Simulation summary

| formula | symmetry | system | method | remark | formation energy [eV per atom] | experiment |
|---|---|---|---|---|---|---|
| hexagonal Mn2P | P-62m | - | AM05 | doubtful: it includes the strain energy of another functional's geometry | -0.61 | - |
| trigonal NbSi7C4Ge4 | P3m1 | - | rev-vdW-DF2 | - | 0.16 | - |
| hexagonal SiGe | P63/mmc | - | DFT-r2SCAN | doubtful: it includes the strain energy of another functional's geometry | 0.48 | - |
| SiC | P63/mmc | - | DFT-r2SCAN | doubtful: it includes the strain energy of another functional's geometry | 0.50 | SiC (β, cubic, F-43m): formation enthalpy = -65.3 kJ/mol (298 K) |
| W2SeTe3 | P-6m2 | P3m1 order with 15% unlike pairs | DFT (LDA) | doubtful: it includes the strain energy of another functional's geometry | -0.16 | - |
| hexagonal InGaSeTe | P-6m2 | - | DFT (LDA) | - | -0.41 | - |
| WAs2 | I4/mmm | - | DFT-r2SCAN | doubtful: it includes the strain energy of another functional's geometry | 0.29 | - |
| monoclinic TiSnNbSe6 | Cm | - | PBE+D3(BJ) | - | -0.74 | - |